Computed values

beta-AuSe [C2/m] was studied in rev-vdW-DF2, where its net moment equals 0.00 μB per atom.
AlGaO8W2 [Cm] was studied in r2SCAN meta-GGA, where its net moment equals 0.00 μB per atom.
AcBa2ClN2 [P-3m1] was studied in r²SCAN+rVV10, where its net moment equals 0.00 μB per atom.
Within DFT (PBEsol), BaSb2Zn [P21/m] is found to have a net moment of 0.00 μB per atom.
Within r2SCAN meta-GGA, Mg2Ir3Al2 [I4/mmm] is found to have a net moment of 0.00 μB per atom.
AsO3Sb [Cc] was studied in rev-vdW-DF2, where its net moment equals 0.00 μB per atom.
Within r2SCAN meta-GGA, Ga2RhTc [Fm-3m] is found to have a net moment of 0.00 μB per atom.
Within r2SCAN meta-GGA, CaLi2Zn [Fm-3m] is found to have a net moment of 0.00 μB per atom.
B2O6U [C2/c] was studied in DFT (PBEsol), where its net moment equals 0.00 μB per atom.
Co2KLiO4 [R-3m] was studied in DFT (PBEsol), where its net moment equals 0.00 μB per atom.
Within DFT (PBEsol), La7Pt2Re [Cmc21] is found to have a net moment of 0.00 μB per atom.
Ba2Si [Pnma] was studied in HSE06 hybrid DFT, where its net moment equals 0.00 μB per atom.